rhombohedral Ba2 N1 (R-3m, No. 166) was studied in r²SCAN+D3(BJ), where its DOS within ~0.4 eV of E_F equals 0.473 states/eV per atom.
Within PW91, the (100) surface of LaSbTe (P4/nmm) (11.1 Å film) (remark: doubtful) is found to have a DOS within ~0.2 eV of E_F of 0.511 states/eV per atom.
Within GGA-PBEsol, the (100) face of stishovite (SiO₂) (t_film = 14.7 Å) is found to have a surface formation energy of 1.31 J/m^2. Measurements on SiO2 (amorphous) find a mean surface energy of 0.259 J/m² (296 K, surface enthalpy, dried precipitated silica gel, heat of solution calorimetry).
Within r²SCAN, a neutral Ge-on-Se antisite in tetragonal Ge1 Se1 Th1 (I4/mmm, No. 139) (supercell size: 30 atoms) (remark: doubtful) is found to have a DOS within ~0.4 eV of E_F of 0.247 states/eV per atom.